First-principles data

compound & symmetry & case & theory & result \\
\hline
monoclinic Ca-Pd-Ga compound Ca2Pd2Ga & C2/c & - & r2SCAN+rVV10 & density ρ 5.74 g/cm3; E_hull (compound itself excluded from the hull) -35 meV per atom; atomisation energy per atom 4.05 eV per atom; total density of states (TDOS) at EF 0.23 per eV per atom \\
PbSe2 & I4/mcm & (001) surface & r²SCAN & adsorption energy of intact CH4 (r²SCAN) -0.08 eV \\